Calculated properties

With r²SCAN+U, we obtain for clinopyroxene CoGeO₃ a first-neighbor distance r(Ge–O) of 1.72 angstrom and a first-neighbor distance r(Co–O) of 2.02 angstrom.

With DFT (r2SCAN), we obtain for Co₂RhAl₃ intermetallic (P4/mmm, #123) an imaginary part of the interband dielectric function at 3 eV of 10 and an imaginary part of the interband dielectric function at 5 eV of 7.3.